Computed values

| Compound | Space group | Case | Theory | Remark | Result |
|---|---|---|---|---|---|
| polar o-Hf0.5Zr0.5O2 co-doped on the cation sublattice with Y (6.25%) and Ta (6.25%) | - | uniform cation-plane-crossing switching path through Pbcm (oxygen crosses), (001) film, ε_biax = 0%, one quasirandom Hf14Zr14Y2Ta2O64 cell | DFT (LDA) | not checked against measurements | switching barrier 146.8 meV per formula unit; energy of the reversed state relative to the start, with the dopants left in place -0.2 meV per formula unit; spontaneous polarization (half the charge switched along c) 67.1 μC/cm² |
| amorphous ternary oxide containing indium and zinc in a mole ratio of 2 to 1 | - | In atom (neighbours O at 2.06, 2.11, 2.19 and 2.33 Å; nearest metal In at 3.26 Å; 1.96 Å from the defect) with the most spin in its sphere at an O vacancy with one H 3.3 Å away (charge 0; as H on metal; the missing O was bonded to 1 In and 2 Zn; the metals nearest to the vacant site are In at 2.0 Å, In at 2.0 Å, In at 2.6 Å, In at 2.7 Å and In at 3.8 Å) | LAK on r2SCAN geometries | a learned potential made the glass; it may ionize in a larger cell; this form is never the stable one in HSE06 | net s spin on the atom (in its PAW sphere) 0.062 electrons; net p spin on the atom (in its PAW sphere) 0.062 electrons; net d spin on the atom (in its PAW sphere) 0.006 electrons |
| clean Nb(110) single-crystal surface | - | ordered monolayer of the carboxylic acid C9H18O2 (R-COOH → RCOO* + ½ H2, R = octyl), coverage 4.34 molecules nm⁻², 1 per surface cell | optB88-vdW on rev-vdW-DF2 geometries | not checked against measurements; a carboxylate has bent over, and binds through its carbon too | reaction energy per molecule (from the uncoated surface and the gas, negative if favourable) -4.04 eV |
| hexagonal MoC (molybdenum monocarbide) | P-6m2 | (0001) face, WC prototype, asymmetric 16.9 Å slab optimized with 1×1 periodicity, cut across a 1.41 Å interplanar gap to end in Mo on one side and C on the other, C site 1.33 Å beneath the top atom on the Mo side | DFT-r2SCAN | - | outward displacement from the bulk site 0.05 Å; lateral displacement from the bulk site 0.00 Å; Bader charge -1.26 e; shortest C-Mo distance 2.143 Å |
| AP-stacked MgCl2-on-ZrS2 bilayer in the AbC CbA registry | - | stacking sequence read from the bottom up, capital letters denote anions, lattice-matched by strain | optB86b-vdW | not checked against measurements | energy relative to AbC AcB stacking 58.07 meV per unit cell; interlayer spacing between the facing atomic planes 3.575 Å; electrostatic potential step (vacuum above minus below) 118.1 mV |
| amorphous 1:4:1 indium-gallium-zinc oxide | - | O atom (bonded to 3 Ga; 2.68 Å from the defect) at an O vacancy (charge 0; the missing O was bonded to 2 Ga and 1 Zn; nearest metals Ga at 1.5 Å, Ga at 1.6 Å, Zn at 2.7 Å, Ga at 3.0 Å and Ga at 3.5 Å) | DFT-r2SCAN | not checked against measurements; a learned potential made the glass; with the core hole its sign may differ | initial-state O 1s binding-energy shift (relative to its element's mean in the defect-free film) 0.22 eV; initial-state O 1s binding-energy shift (relative to the same atom without the defect) 0.40 eV |
| amorphous 1:1:4 indium-gallium-zinc oxide | - | metal with a share of the trapped electrons at interstitial H (charge -1; with two electrons trapped on metals) | LAK on r2SCAN geometries | such values missed their lab check; a learned potential made the glass; most sites may ionize in a larger cell; some sites aren't minima in HSE06; some sites include a lasting rearrangement of the glass; most sites are probably less stable than at charge +1 | size of the quadrupole coupling C_Q of ⁷¹Ga (mean over 5 sites where that is Ga) 23.5 MHz; size of the quadrupole coupling C_Q of ⁷¹Ga (lowest of 5 sites where that is Ga) 11.8 MHz; size of the quadrupole coupling C_Q of ⁷¹Ga (highest of 5 sites where that is Ga) 37.0 MHz; scatter (1σ) of the size of the quadrupole coupling C_Q of ⁷¹Ga (over 5 sites where that is Ga) 10.0 MHz |
| AlN (aluminum nitride) | - | defect pair of a nitrogen-site vacancy and scandium at the aluminum position, charge -2, spin 1/2, about C1 symmetry, nucleus: Al with 3 N at 1.95 to 1.97 Å, 2.81 Å from the atom with the most spin | PBEsol on HSE06 geometries | the isotropic part lacks core polarization | isotropic ²⁷Al hyperfine coupling a 164 MHz; axial ²⁷Al hyperfine coupling b (A∥ = a + 2b) 11.1 MHz |
| uncovered (111) face of iridium | - | O atom (bonded to W, and to Ir of the surface) of intact adsorbed WOCl4, coverage 0.98 × 10¹⁴ cm⁻² | r2SCAN on r2SCAN+rVV10 geometries | partly dissociated, with a bond stretched by over 18%; at best metastable, as a reacted form is lower | Bader charge of O (ground state) -0.83 e; Bader charge of O (with the core hole, counting its charge) -0.62 e; adsorbate's gain of Bader electrons with the core hole (which overstates the charge transfer) 0.87 |
| cubic yttrium oxide | - | defect pair of an yttrium-site vacancy and zirconium at the yttrium position, charge -1, spin 1/2, on the Y site with 6 O at a mean 2.28 Å and the Y site with 6 O at a mean 2.28 Å, about C1 symmetry, nucleus: O with 4 Y at 2.26 to 2.37 Å, 2.76 Å from the atom with the most spin | DD-PBE0 on HSE06 geometries | this charge is never the stable one | isotropic ¹⁷O hyperfine coupling a -6.11 MHz; axial ¹⁷O hyperfine coupling b (A∥ = a + 2b) -7.05 MHz; quadrupole coupling eQVzz/h of ¹⁷O -0.55 MHz; net spin on the atom (in its Voronoi cell) 0.038 electrons |
| TS for gas-phase activation of Cl2 by RhCl3 via oxidative addition to form RhCl5 | - | on the singlet surface | ωB97X-D3(BJ) | spin-contaminated | Cl-Cl distance (breaking bond) 2.76 Å; Cl-Cl Mayer bond order (breaking bond) 0.21; Rh-Cl distance (shorter forming bond) 2.21 Å; Rh-Cl Mayer bond order (shorter forming bond) 0.94; Rh-Cl distance (longer forming bond) 4.01 Å; Rh-Cl Mayer bond order (longer forming bond) 0.03 |
| beta-gallium oxide | - | defect pair of an oxygen-site vacancy and nitrogen at the oxygen position, at O sites with 4 Ga neighbors (average 2.01 Å) and 3 Ga neighbors (average 1.87 Å), spin moment 1 μB in the +2 charge state and 0 μB in the +1 charge state, with the +1 charge state in a metastable structure | DD-r2SCAN | such values missed their lab check | relaxation energy (charge +2, from the geometry of charge +1) 1.16 eV; Huang Rhys factor (charge +2, from the geometry of charge +1) 26; effective phonon energy (charge +2, along the +2/+1 configuration coordinate) 38 meV; relaxation energy (charge +1, from the geometry of charge +2) 1.18 eV; Huang Rhys factor (charge +1, from the geometry of charge +2) 26; effective phonon energy (charge +1, along the +2/+1 configuration coordinate) 39 meV |